First-principles data

According to r2SCAN+rVV10, interstitial B at the coincidence interface of Pnma NiSi(010) with two sheets of graphene (lowest-energy site, 1 solute per 1.13 nm², 4:21 surface-cell match, 12.6° rotation, graphene strained 2.4% and 1%) (remark: an idealized interface, with no sites tried inside the graphene) has a minimum B-Ni distance from the solute of 1.98 Å, a minimum B-Si distance from the solute of 1.99 Å, a Q_Bader(B solute) of -0.85 e and an atomic volume of the B solute (Voronoi) of 12.2 Å³.